DFT results

orthorhombic tin(II) sulfide (Pnma) | PBE | static k value: 29.6; vs measured: static permittivity 32 (orthorhombic, distorted NaCl)
manganese bismuth telluride (R-3m) | revTPSS (remark: in its own antiferromagnetic order) | magnetic moment: 0.00 Bohr magnetons per atom
defect chalcopyrite CdGa2S4 (I-4) | r²SCAN+D4 | cell length a: 5.562 Å | lattice constant c: 10.150 Å; vs measured: a = 5.577, c = 10.08 Å (thiogallate)
scacchite (manganese dichloride) | rev-vdW-DF2 | mean atomic volume: 22.5 A^3/atom